Calculated properties

monoclinic Cd2HgSe3 (Cc) by HSE06+SOC => intrinsic conductivity per unit relaxation time (σ/τ) at T = 600 K 0.0014 ×10¹⁸ per Ω m s, intrinsic conductivity per unit relaxation time (σ/τ) at T = 900 K 0.036 ×10¹⁸ per Ω m s
orthorhombic ZrHf2N4 (Cmcm) by r2SCAN meta-GGA => total (electronic + ionic) dielectric constant 59.2
tetragonal ordered MgTe0.5S0.5 (I-42d) by r2SCAN+rVV10 => frequency-pressure slope of the highest phonon mode 13.7 cm-1/GPa, Grüneisen constant of the highest-frequency vibration 1.99, lowest mode Grüneisen parameter γi, excluding modes below 50 cm-1 -1.5, B0 49 GPa
Ca2Zr3O8 (C2/m), holes by HSE06+SOC => highest power factor normalised by the relaxation time at 300 K 26 ×10¹⁰ W/(m K² s), highest power factor normalised by the relaxation time at 600 K 33 ×10¹⁰ W/(m K² s), highest power factor normalised by the relaxation time at 900 K 35 ×10¹⁰ W/(m K² s)